| Crystal | Space group | System | Theory | Lowest zone-center optical phonon frequency (negative if imaginary) [cm^-1] |
|---|---|---|---|---|
| 2H-germanium | - | -1.6% isotropic strain within the (10-10) plane | MACE-MPA-0+D3(BJ) (machine-learned potential) | 70.98 |
| cubic lead titanate | - | at 12 GPa | PET-OMat-S (machine-learned potential) | -112.9 |
| MoWSe4 | - | two-dimensional crystal | GFN1-xTB (tight binding) | 88.44 |
| trigonal GeSi3 | P3m1, #156 | - | MACE-MPA-0 (machine-learned potential) | 116.0 |